{"formula": "(11-20)-oriented ordered In0.2Ga0.8P surface", "sg": "R3m, #160", "case": "d_slab = 3.9 Å", "xc": "PBEsol", "E_vac − E_VBM [eV]": 5.57}
{"formula": "ordered Cd0.5Hg0.5Te", "sg": "P3m1, #156", "case": "substitutional Tl on the Hg site, on 1 of 9 sublattice sites", "xc": "HSE06", "remark": "doubtful", "net magnetic moment of the simulation cell (spin only) [μB]": 1}
{"formula": "(110)-oriented Sc2IrAl surface", "sg": "P4/mmm, #123", "case": "d_slab = 11.6 Å", "xc": "BEEF-vdW", "mean density of states in a window of roughly ±0.2 eV centred on E_F [states/eV per atom]": 0.582}
{"formula": "La2YIn3S6", "sg": "C2/m, #12", "xc": "PBEsol", "enthalpy of formation [eV/atom]": -1.41}
{"formula": "Y3Pd12In", "sg": "P4/mmm, #123", "case": "substitutional Sc on the Y site (site 2 of 2), on 1 of 6 sublattice sites", "xc": "PBEsol", "mean density of states in a window of roughly ±0.4 eV centred on E_F [states/eV per atom]": 0.657}
{"formula": "Ba5Bi2O2", "sg": "P4/mmm, #123", "case": "neutral Bi-site vacancy (12-fold site), supercell of 36 atoms", "xc": "r²SCAN+rVV10", "remark": "doubtful: the moment doesn't fit the electron count, so bands are partly filled on this k-mesh", "theoretical maximum gap around the Fermi energy [eV]": 0.389, "theoretical highest occupied to lowest unoccupied eigenvalue gap [eV]": 0.000}
{"formula": "ZrSn2PtSe8", "sg": "C2, #5", "case": "two-dimensional crystal, number of layers: 2", "xc": "r²SCAN", "E_vac − E_VBM [eV]": 6.16}
{"formula": "HfFe2B2", "sg": "I4/mmm, #139", "xc": "PBEsol+DMFT", "max. long-lived d moment (PM state) [μB]": 1.085, "largest instantaneous d-shell magnetic moment [μB]": 2.004}
{"formula": "SrBiCuS2Te", "sg": "Cmcm, #63", "xc": "PET-MAD-S 1.6 (machine-learned potential)", "mean atomic volume [A^3/atom]": 26.7}
{"formula": "ordered Ga0.75Al0.25As", "sg": "P3m1, #156", "xc": "PBEsol", "theoretical maximum gap around the Fermi energy [eV]": 0.572, "theoretical highest occupied to lowest unoccupied eigenvalue gap [eV]": 0.572, "experiment": "Ga0.75Al0.25As (alloy, F-43m): band gap 1.81 eV (film, 300 K, direct, reflectivity)"}
{"formula": "NbW5Mo2", "sg": "I4/mmm, #139", "case": "substitutional Ti on the Nb site, on 1 of 4 sublattice sites", "xc": "optPBE-vdW", "remark": "doubtful: it includes the strain energy of another functional's geometry", "substitutional energy [eV]": -0.33}
{"formula": "MgSc4Ag5", "sg": "P4/mmm, #123", "xc": "r²SCAN", "mean density of states in a window of roughly ±0.4 eV centred on E_F [states/eV per atom]": 0.751}
{"formula": "Sn2Ge3SiN8", "sg": "R3m, #160", "case": "neutral Ge-site vacancy, supercell of 28 atoms", "xc": "PBEsol", "net magnetic moment of the simulation cell (spin only) [μB]": 3.992, "largest atomic spin magnetic moment [μB]": 0.593}
{"formula": "ScNiSn", "sg": "P-62m", "case": "(10-10) surface, 6.2 Å film", "xc": "r²SCAN", "⟨d_NN⟩ [angstrom]": 2.619, "z_max − z_min of the slab's atomic positions [angstrom]": 4.708, "minimum distance between any two atoms [angstrom]": 2.535}
{"formula": "Hf2Zr2Ir2CoNi", "sg": "P-4m2", "xc": "HSE06", "theoretical VBM–CBM gap [eV]": 0.00}
{"formula": "(001)-oriented HfCoSi surface", "sg": "Pnma, #62", "case": "d_slab = 3.5 Å", "xc": "r²SCAN", "mean density of states in a window of roughly ±0.2 eV centred on E_F [states/eV per atom]": 0.797}